Computed values

When GaN in the NaCl (B1) structure containing 12.5% lithium and 25% silicon on the metal sites (relaxed lattice parameters and positions (zero stress), one Ga30Si12Li6N48 SQS, no configurational averaging) is calculated with HSE06 on r2SCAN+rVV10 geometries (remark: not checked against measurements), the VBM relative to wurtzite, aligned at the anions is -0.53 eV and the conduction band minimum relative to that of the wurtzite phase, anion-aligned is -0.47 eV. We ran HISS on amorphous gallium zinc oxide (1:2 Ga:Zn) with one O replaced by F (site-averaged) (remark: a learned potential made the glass; not checked against measurements; a lower hop is often missed; one hop doesn't show how mobile it is; the sites that gave a value needn't be typical) and found that its lowest single-hop migration barrier of F, charge +1 is 1.85 eV. When Co on Si's site in zinc-blende SiGe in F-43m (an ordered alloy, charge 0, spin 1/2, about C3v symmetry, nucleus: Ge with 1 Co at 2.35 Å and 3 Si at 2.40 Å, 2.35 Å from the atom with the most spin) is calculated with HSE06 (remark: may be spin-contaminated; the isotropic part lacks core polarization), the a_iso(⁷³Ge) is -28.5 MHz and the anisotropic ⁷³Ge hyperfine coupling constant b (A∥ = a + 2b) is -1.85 MHz. We ran LAK on r2SCAN+rVV10 geometries on WSe2 (2H polytype, P63/mmc) containing 6.7×10²⁰ Br atoms per cm³ on 2.08% of its Se lattice sites (bulk layered compound, periodic impurities in the neutral charge state, lattice vectors from r2SCAN+rVV10 before doping, SOC off) (remark: the same calculation in HSE06 missed its lab check) and found that its computed host band gap change from the same number of free electrons alone (jellium countercharge, no dopant atoms) is 0.001 eV. We ran HSE06 on the P–Sn complex (P(Si)–Sn(Si)) in α-quartz silica (charge 0, spin 1/2, about C1 symmetry, nucleus: O with 1 Si at 1.60 Å and 1 Sn at 2.02 Å, 2.02 Å from the atom with the most spin) and found that its atomic p spin population ρp (PAW sphere) is 0.153 electrons. When the Mg–S complex (Mg(Si)–S(C)) in 4H-silicon carbide (4H polytype, charge 0, on the Si site with 4 C at 1.88 to 1.89 Å and the C site with 4 Si at 1.89 Å, atom: C with 3 Si at 1.81 to 1.83 Å and 1 Mg at 2.03 Å, 2.0 Å from the defect) is calculated with HSE06 ΔSCF on r2SCAN geometries (remark: such values missed their lab check), the C 1s BE shift referenced to the same crystallographic site in the pristine host is -1.31 eV and the C 1s BE shift referenced to the mean over C sites in the pristine host is -1.34 eV. When an O atom (bonded to C) of intact adsorbed tricarbonyl(1,3-cyclohexadiene)ruthenium on bare W(110) surface (surface coverage 0.88 nm⁻²) is calculated with r2SCAN ΔSCF on r2SCAN+rVV10 geometries (remark: not checked against measurements; partly dissociated, with a bond stretched by over 18%; a charge-transfer final state, so the main line may lie higher), the core-level O 1s binding-energy shift (relative to O bonded to C in gaseous Ru(chd)(CO)3, after adding the adsorbate-free surface's work function) is -1.71 eV and the final-state (screening) part of the O 1s shift (relative to O bonded to C in gaseous Ru(chd)(CO)3, after adding the adsorbate-free surface's work function) is -2.10 eV. We ran r2SCAN+rVV10 on the etch step *RuBr + *Br → RuBr2(g) (the Ru is an adatom, and takes Br from the terrace) on RuAl(110), terrace coverage 1.0 Br/nm² (1.00 nm^2 surface supercell) (remark: r2SCAN+rVV10's magnetism here may be an artefact) and found that its Bader atomic charge of the reacting aluminum atom in the transition-state structure is 1.97 e and its Bader atomic charge of the reacting bromine atom in the transition-state structure is -0.48 e. When an O atom (bonded to 2 In and 1 Ga; 2.87 Å from the defect) at an O vacancy holding two H (charge +2; as one H on metal and a hydroxyl; the missing O was bonded to 3 Ga; nearest metals Ga at 1.9 Å, Ga at 2.0 Å, Ga at 2.4 Å, In at 3.3 Å and Ga at 3.3 Å) in amorphous In-Ga mixed oxide with a molar In-to-Ga ratio of 1:1 is calculated with HSE06 on r2SCAN geometries (remark: such values missed their lab check; a learned potential made the glass), the C_Q (e²qQ/h) of ¹⁷O is 6.48 MHz. We ran PBEsol ΔSCF on HSE06 geometries on a Si atom (bonded to 3 Si at 2.35 to 2.41 Å; 2.1 Å from the defect's centre; 5.1 Å into the Si from the interface) at a Si vacancy (charge -1; spin moment 1 μB; 3.8 Å into the Si from the interface) in a stack of Si3N4 on Si(001) (remark: atoms' shifts narrowly missed their lab check; one small model of the interface; the mean of any spin-split line; atoms move off their sites; the frozen core made Si's shifts 12% too large in test molecules) and found that its Si 2p BE shift (zero at the mean line inside defect-free Si) is -0.78 eV. We ran DD-r2SCAN on the Mg–Ti complex (Mg(Si)–Ti(Si)) in beta-silicon nitride (charge-state-specific ground-state geometry) (remark: its two charges lie on unlike sites or axes; not checked against measurements) and found that its (0/−) charge transition level above the VBM is 1.36 eV, its pressure coefficient of the (0/-1) transition level relative to the valence band maximum is 21 meV/GPa and its pressure coefficient of the energy separation from the (0/-1) level up to the CBM is -7 meV/GPa. We ran HISS on an interstitial O atom near the interface of HfO2 with GaN(0001) (1.0 Å into the amorphous HfO2 from interface 1, the Ga face, (0001), of GaN against HfO2, bonded to 2 Ga + 1 N at charge +2, bonded to 1 Ga + 2 Hf at charge -2) (remark: one site in one model; a metastable level in HSE06; its depth differs with its charge; the same calculation in HSE06 missed its lab check) and found that its defect transition level (+2/+1) above EV of GaN is 0.92 eV. When NH3 adsorbed on Al-terminated D023-ZrAl3(110) is calculated with detailed balance with unit sticking on optB88-vdW//rev-vdW-DF2 (remark: the same calculation in rev-vdW-DF2 missed its lab check on binding energies), the log10 k_des(200 °C) in s⁻¹ is 6.1, the log10 k_des(300 °C) in s⁻¹ is 7.6 and the log10 k_des(400 °C) in s⁻¹ is 8.6. We ran r2SCAN+rVV10 on a C atom (bonded to 2 H, O and C) of intact adsorbed EtOH on bare amorphous HfO2 (coverage 0.84 per nm²) (remark: one small patch, and a learned potential made the glass; at best metastable, as a reacted form is lower) and found that its carbon–hydrogen bond length is 1.09 Å, its carbon–oxygen bond length is 1.45 Å, its d_C-C is 1.51 Å and its height h above the top non-H atom of the adsorbate-free slab is 1.0 Å. We ran ωB97X-D3(BJ) on the transition state of the gas-phase reaction CoCp(CO)2 + Si(OH)(OSiH3)3 → Co(OH)(CO)2 + Si(OSiH3)3(cyclo[CHCHCHCHCH]) (singlet path; second reactant: a molecular model of a lone silanol; surface modeled: silica) (remark: another of the model's groups binds in the highest saddle, which may lie too low) and found that its imaginary-mode wavenumber (magnitude) is 105 cm⁻¹, its length of the extra cobalt-silicon bond connecting the two reaction partners is 2.53 Å, its bond order (Mayer) of the additional Co···Si bonding interaction between the reactants is 0.17, its length of the extra carbon-silicon bond connecting the two reaction partners is 2.55 Å, its bond order (Mayer) of the additional C···Si bonding interaction between the reactants is 0.16 and its Hirshfeld charge of the first reactant fragment is 0.18 e. When the reaction Al(acac)* → Al* + acac* on Al/Cu-terminated η2-CuAl(001) (axes b < c < a) (acac: acetylacetonate) is calculated with r2SCAN+rVV10//rev-vdW-DF2 (remark: this method puts whole depositions too far uphill), the ΔE of reaction with adsorbates at infinite separation is 0.54 eV. We ran r2SCAN+rVV10 on the band of the W-F stretch of F bonded to Ru and W (mixed with the skeletal bend at W bonded to five F and three Ru; the lower in wavenumber of 2 such; one mode per cell) at the reacting site before the step WF5* → WF4* + F* (earlier: WF6 dissociates at its bond to F) on pristine Ru(0001) (supercell cross-section 1.0 nm²) and found that its average bond length for the stretching mode is 2.023 Å, its Cartesian force constant of the bonded pair projected onto the bond axis is 7.6 eV/Å² and its participation of the named motion in the band is 30 %. We ran r²SCAN on the recoil ejection of O from the surface of unterminated wurtzite-phase ZnO(10-10) (1.34 nm² cell at 0 K, topmost O with 3 O-Zn bonds to the surface, kick at 50° from the outward normal and a random open azimuth) (remark: not checked against measurements) and found that its unrelaxed removal energy of neutral O (all atoms fixed) is 6.25 eV. When a bilayer of MoSSe (Se-Mo-S from the bottom) on MoSSe (S-Mo-Se from the bottom) midway between AbA BcB and AbA CaC stacking (under a vertical pressure of 1 GPa, sites lettered from the bottom, anions in capitals) is calculated with rev-vdW-DF2 (remark: not checked against measurements; sensitive to the choice of valence shells), the H − H(AbA BcB) is 21.45 meV per unit cell and the perpendicular distance between facing atomic planes of neighbouring layers is 3.200 Å. When the aqueous [Cu(C3H5O3)(H2O)2] complex (distorted T-shaped, singlet, ligand bound by 1 carboxyl O, protonated at alcohol O; ligand, in any protonation state: L-lactate) is calculated with ωB97M-V/SMD//B3LYP-D4 with no outer waters, the Cu–O(carboxy) WBI is 0.23, the smallest Cu–O(water) Wiberg bond index (WBI) is 0.06 and the largest Cu–O(water) Wiberg bond index is 0.17. When the gas-phase reaction Os(PF3)5 → Os(PF3)4 + PF3 is calculated with a collision-limit estimate on PBE0-D3(BJ) (remark: not checked against measurements), the upper-bound log10 k(p→∞) at 200 °C, with k in s⁻¹ is -4.6, the upper-bound log10 k(p→∞) at 300 °C, with k in s⁻¹ is -0.4 and the upper-bound log10 k(p→∞) at 400 °C, with k in s⁻¹ is 2.6. When diffusion of interstitial Pt in Ti2AlC (titanium aluminum carbide) in P6_3/mmc, hexagonal is calculated with RPBE on r2SCAN geometries (remark: not checked against measurements), the activation energy for migration within the (001) plane is 0.42 eV, the upper bound on the migration barrier for three-dimensional diffusion is 8.63 eV and the solution energy at the highest saddle point, relative to bulk Pt is -0.32 eV. We ran r²SCAN on an O atom (bonded to 1 In, 1 Ga and 2 Zn; 2.75 Å from the defect) at an O vacancy holding two H (charge 0; as two H on metals; the missing O was bonded to 2 In and 2 Zn; nearest metals Zn at 1.8 Å, In at 2.2 Å, In at 2.4 Å, Zn at 2.6 Å and Ga at 3.3 Å) in amorphous In-Ga-Zn oxide (In:Ga:Zn = 1:1:2) (remark: such values missed their lab check; a learned potential made the glass) and found that its C_Q (e²qQ/h) of ¹⁷O is 1.86 MHz and its electric-field-gradient (EFG) asymmetry η is 0.82. We ran r²SCAN on a Ga atom (with a share of the trapped electrons; neighbours O at 1.85, 1.91 and 1.92 Å; nearest metal Ga at 2.42 Å; 1.53 Å from the defect) at an O vacancy (charge 0; the missing O was bonded to 3 Ga; nearest metals Ga at 1.5 Å, Ga at 1.6 Å, Ga at 2.3 Å, In at 3.5 Å and Ga at 3.7 Å) in amorphous In-Ga mixed oxide with a molar In-to-Ga ratio of 1:5 (remark: such values missed their lab check; a learned potential made the glass) and found that its ⁷¹Ga QCC (C_Q) is 24.9 MHz and its electric-field-gradient (EFG) asymmetry η is 0.61. When a Zn atom (neighbours O at 1.87, 1.91 and 1.93 Å; nearest metal In at 3.05 Å; 1.96 Å from the defect) at an O vacancy with one H 4.2 Å away (charge 0; as H on metal; the missing O was bonded to 1 In and 2 Ga; the metals nearest to the vacant site are In at 1.9 Å, Zn at 2.0 Å, In at 2.4 Å, In at 2.5 Å and Ga at 3.4 Å) in amorphous multicomponent oxide with In, Ga and Zn cations in a mole ratio of 4:1:1 is calculated with LAK on r2SCAN geometries (remark: not checked against measurements; a learned potential made the glass; the structure isn't a minimum in HSE06; the isotropic part lacks core polarization; this form is never the stable one in HSE06), the isotropic part of the ⁶⁷Zn hyperfine interaction is -1.0 MHz, the smallest-magnitude ⁶⁷Zn A-tensor principal component is -5.5 MHz, the principal value of A(⁶⁷Zn) with the second-largest magnitude is -8.1 MHz and the ⁶⁷Zn hyperfine tensor eigenvalue of greatest magnitude is 10.8 MHz. We ran ωB97M-V/SMD//B3LYP-D4 on the oxidative attack of H2O2 on the Si–Ge bond of the SiH2(GeH3)–GeH3 cluster model of SiGe in water (cluster-continuum, 1 added explicit waters, etchant at 1 M, single-step oxidative path) (remark: this method missed its lab check) and found that its reactant complex (RC) electronic energy relative to infinitely separated reactants is -18.9 kJ/mol, its electronic energy of the transition state relative to the separated reactants (Si-O forms, Ge-O forms, Si-Ge breaks and O-O breaks) is 92.4 kJ/mol and its product complex (PC) electronic energy relative to infinitely separated reactants is -447.2 kJ/mol. We ran PBEsol + Landauer transport on the Σ19 (32-50)[0001] symmetric tilt grain boundary in hcp Zr (remark: the same calculation in r2SCAN missed its lab check; a lower structure may exist; may depend on the cell's size; the boundary changed form in its last relaxation) and found that its area-normalized resistance is 2.55 fΩ m², its average reflection probability R is 56.8 % and its G/A (Landauer) is 0.2231 ×10¹⁵ S/m². When N_O with added H near the a-Al2O3/a-InGaZnO4 interface (d_int = 6.6 Å (in a-InGaZnO4, from interface #2)) is calculated with HISS (remark: one site in one model; one charge is only metastable; the glass itself may hold the carrier; the passivant doesn't stay bonded at the defect; includes a wider rearrangement of the stack; an unsure charge correction; its depth differs with its charge; the same calculation in HSE06 missed its lab check), the thermodynamic transition level ε(+6/+5) relative to the valence band maximum of amorphous InGaZnO4 is 3.88 eV. We ran r2SCAN ΔSCF on HSE06 geometries on an O atom (bonded to 1 H at 0.97 Å and 2 Si at 1.71 to 1.76 Å; bonded to the added H; 2.3 Å into the amorphous SiO2 from the interface) at interstitial H (charge +1; 3.3 Å into the amorphous SiO2 from the interface) in a stack of a-Al2O3 on a-SiO2 (remark: atoms' shifts narrowly missed their lab check; one small model of the interface; includes this model's interface dipole) and found that its ΔEB(O 1s) referenced to the average line position inside the a-Al2O3 layer without the defect is 4.44 eV. When an N atom (in C6H18N3Ti; bonded to 2 C and Ti, and to Pt of the surface; one of 2 alike) of the adsorbed product of the step Ti(NMe2)4 → Ti(NMe2)3* + NMe2* on bare Pt(111) surface (surface coverage 0.94 nm⁻²) is calculated with PBEsol ΔSCF on r2SCAN+rVV10 geometries (remark: not checked against measurements; the program warned about the relaxation's electronic state; the product may have lower forms), the N 1s BE shift vs. N bonded to 2 C and Ti in Ti(NMe2)4(g) (adsorbate-free surface WF added) is 1.45 eV. When an O atom (bonded to 4 In; to 3 In without the defect; 2.45 Å from the defect) at an O vacancy holding one H (charge +1; as H on metal; the missing O was bonded to 3 In and 1 Zn; nearest metals In at 1.9 Å, In at 2.3 Å, In at 2.3 Å, Zn at 2.7 Å and In at 3.3 Å) in amorphous In-Zn mixed oxide with a molar In-to-Zn ratio of 2:1 is calculated with LAK on r2SCAN geometries (remark: such values missed their lab check; a learned potential made the glass), the C_Q (e²qQ/h) of ¹⁷O is 3.19 MHz. When the gas-phase ligand exchange PtH(CH3)(cod) + BH3 → PtH2(cod) + BH2CH3 (cod: 1,5-cyclooctadiene) is calculated with r2SCAN-D4//ωB97X-D3(BJ) (remark: not checked against measurements), the heat of reaction ΔH at 298 K is -58.7 kJ/mol.